Ta$_4$PtAl$_{11}$ (C222) | MACE-MPA-0 (machine-learned potential) | E$_{form}$: -0.4 eV per atom
TaNb$_2$WGe$_4$ (R3m) | GGA-PBE | E$_{form}$: 0.2 eV per atom
La$_5$ScO$_9$ (R3) | GGA-PBEsol | E$_{form}$: -3.5 eV per atom
IrPb (R-3m) | r²SCAN | E$_{form}$: 0.6 eV per atom
MoSi2-type Au2Al (I4/mmm) | PET-OMat-S (machine-learned potential) | E$_{form}$: -0.3 eV per atom; vs experimental value: Au2Al (γ): formation enthalpy = -104.7 kJ/mol
ordered W$_{0.5}$Mo$_{0.5}$S$_2$, 2D form | GGA-PBEsol | E$_{form}$: -1.0 eV per atom
Cr$_6$AgGe$_4$ (R-3m) | GGA-PBE | E$_{form}$: 0.1 eV per atom
TiTaAl$_6$ (Cmmm) | PET-MAD-S 1.6 (machine-learned potential) | E$_{form}$: -0.4 eV per atom
MgScGaO4 (Imma) | GGA-PBEsol | E$_{form}$: -2.8 eV per atom
Ti$_3$Nb$_3$Al$_2$C$_4$ (P3m1) | GGA-PBE | E$_{form}$: -0.7 eV per atom
Sn3C (Pmn21) | GGA-PBEsol | E$_{form}$: 0.6 eV per atom
ordered AlAs$_{0.5}$P$_{0.5}$ (P-4m2) | r²SCAN | E$_{form}$: -0.7 eV per atom
ordered SnS$_{0.8}$Te$_{0.2}$ (I4/m) | SevenNet-l3i5 (machine-learned potential) | E$_{form}$: -0.4 eV per atom
H12CuPbN2O6 (P-1) | r²SCAN (remark: doubtful: it includes the strain energy of another functional's geometry) | E$_{form}$: -0.8 eV per atom
RuCoNi$_2$ (F-43m) | GGA-PBE | E$_{form}$: 0.2 eV per atom
Pb2Mn2PAs (Pmm2) | GGA-PBE | E$_{form}$: -0.1 eV per atom
LiNiRuO$_4$ (P2$_1$) | PBE+U | E$_{form}$: -1.5 eV per atom
Y$_2$Sc$_3$InP$_6$ (Cm) | PET-OMat-S (machine-learned potential) | E$_{form}$: -1.2 eV per atom
Sc5YN6 (C2/m) | PET-MAD-S 1.6 (machine-learned potential) | E$_{form}$: -2.2 eV per atom
PbCdSnH$_2$ (P3m1) | vdW-DF-cx | E$_{form}$: 0.2 eV per atom
GaBNP (P3m1) | PBE+D3 | E$_{form}$: -0.5 eV per atom
tetragonal CeCu2Ge2 (I4/mmm) | LDA | E$_{form}$: -0.5 eV per atom
NiAsSe (Immm) | GGA-PBE (remark: doubtful: it includes the strain energy of another functional's geometry) | E$_{form}$: 0.0 eV per atom
VTaNb$_2$N$_4$ (P-6m2), P-6m2 configuration, 9% heteroatomic pairs | GGA-PBEsol | E$_{form}$: -1.3 eV per atom